- monoclinic Ir₄Mg₅Sn in C2/m: r2SCAN Im ε_inter at ħω = 0.5 eV 64, Im ε_inter at ħω = 0.75 eV 59, Im ε_inter at ħω = 1 eV 43, Im ε_inter at ħω = 1.25 eV 31, Im ε_inter at ħω = 1.5 eV 25, Im ε_inter at ħω = 2 eV 16